{"compound": "titanium vanadium sulfide (Ti2VS3)", "space_group": "P6_322", "method": "LDA", "remark": "doubtful: it includes the strain energy of another functional's geometry", "mixing energy relative to TiS and VS in the P63/mmc structure [meV/atom]": 5.010}
{"compound": "titanium vanadium sulfide (TiV5S6)", "space_group": "P-31m", "method": "r²SCAN", "remark": "doubtful: the cell and its end members may not have kept one structure", "mixing energy relative to TiS and VS in the P63/mmc structure [meV/atom]": 6.185}